DFT results

According to HSE06, AuLaSrS3 (Cmcm, orthorhombic) has a volume of 24.7 Å³ per atom.
At the r2SCAN-L level, AlScN2 (R-3m, rhombohedral) (+2% biaxial strain in the (0001) plane) shows a computed band gap of 0.73 eV.
At the PET-OMat-S (machine-learned potential) level, Be3Hg4Se2Te5 (R3m, rhombohedral) shows a bulk modulus of 41 GPa.
At the PET-OMat-S (machine-learned potential) level, ZrNbAl4 (F-43m) (+1% biaxial strain in the (001) plane) (remark: without LO-TO splitting) shows a highest zone-center phonon of 494 cm⁻¹.